DFT results

[ωB97X-D3(BJ)] In(CH3)3 + PH3 → In(CH3)2(PH2) + CH4 protolysis transition state in the gas phase, on the S = 0 spin surface: length of the breaking In–C bond = 2.37 Å, bond order (Mayer) of the In–C bond undergoing cleavage = 0.57, length of the breaking H–P bond = 1.76 Å, bond order (Mayer) of the H–P bond undergoing cleavage = 0.52, interatomic distance R(In-P) of the incipient bond = 2.72 Å, Mayer bond order between the bond-forming In and P atoms = 0.40